Computed values

[AM05] AuInO₂ (R3̄m): mean density of states in a window of roughly ±0.2 eV centred on EF = 0.162 states/eV per atom, average electron speed at the Fermi level = 1.873 10⁵ m/s